Crystal  Space group  System  Method  Remark  Result
amorphous InGaZnO4 of low density (4.75 g/cm³)  -  Ga atom (bonded to 4 O at 1.84 to 1.91 Å), defect-free, quenched sample 3  LAK on r²SCAN geometries  such values missed their lab check; a learned potential made the glass  quadrupole interaction constant C_Q of the ⁷¹Ga nucleus 20.9 MHz
CF₃ on the (101) face of low-cristobalite SiO₂ bearing 4.9 single silanol groups per nm²  -  molecular adsorbate, areal density 0.61 nm⁻²  r²SCAN+rVV10  this method missed its lab check; at best metastable, as a reacted form is lower in r2SCAN+rVV10  ΔE_ads (negative means binding) -0.28 eV
monoclinic hafnium oxide  P2₁/c  O vacancy, O site with Hf coordination number 3 and average bond distance 2.08 Å, supercell moment 1 μB for charge +1, 0 μB for charge 0, metastable atomic arrangement for charge 0  HSE06  such barriers missed their lab check, and real ones can be far lower  height of the crossing point above the initial-state minimum in the configuration coordinate diagram, electron capture at q = +1 0.11 eV; ΔEb for e⁻ capture (Marcus), initial charge state +1 0.08 eV
interstitial Al in amorphous SiOCN containing 11% H  -  charge: +1, configurational average over supercells  RPA on r²SCAN's orbitals  not checked against measurements; the glass is a bond-switching model; from 1 of 3 cells  change in the 10 Å migration barrier from the lowest site, relative to r2SCAN 0.12 eV
Si(100)-(2×1), with one H on each dimer atom  -  reaction Si-H* + Si(OEt)4 → Si-Si(OEt)3* + EtOH (ligand exchange on a hydrogen-ended surface), 1.18 nm² cell  ωB97M-V//r²SCAN+rVV10  not checked against measurements  adsorption energy before reaction, E(adsorbed) − E(separated) -0.69 eV; reaction energy from separated reactants to separated products 0.65 eV; E(separated products, best site found) − E(separated reactants) 0.58 eV; product-complex energy relative to the separated reactants (products adsorbed, not yet desorbed) 0.23 eV; energy of desorption of the gaseous product 0.42 eV
the reaction Ru(acac)3* → Ru(acac)2* + acac* on Ru(0001) precovered with 1.3 acac per nm²  -  1.59 nm² cell, acac: acetylacetonate  r²SCAN+rVV10//rev-vdW-DF2  the same calculation in rev-vdW-DF2 missed its lab check on clean surfaces' barriers; the barrier may be too high, as the path starts above the reactants' lowest state; any barrier to entering the layer is left out; DFT didn't follow the whole path  apparent activation energy relative to the gas-phase reactant -2.17 eV
clean molybdenum (110) surface  -  reaction [C6H17N2Si]* + Hf(NMe2)4 → NMe2* + [C6H17N2Si]Hf(NMe2)3* (Hf(NMe2)4 = tetrakis(dimethylamido)hafnium) at a full inhibitor layer of bis(dimethylamino)dimethylsilane (bound by SiMe2(NMe2)2 → SiC6H17N2* + ½ H2; 2.0 per nm²), surface cell area 1.54 nm², p = 10 Pa  transition-state theory on optB88-vdW//r²SCAN+rVV10  not checked against measurements; from a constrained structure, not a true saddle; with estimated vibrations  log10 of the first-order rate constant for reaction of the adsorbed species, in s⁻¹, at 250 °C -20.7